Calculated properties

At the r2SCAN+rVV10 level, TiCl4 adsorbed on bare Co(0001) surface (A = 0.84 nm² per cell) shows a shortest distance from the molecule's Ti to the surface's Co of 2.13 Å, a shortest distance from the molecule's Cl to the surface's Co of 2.42 Å, an elongation of the molecule's most stretched Ti-Cl bond on adsorption of 16 % and a net Bader charge of the adsorbed molecule of -0.82 e.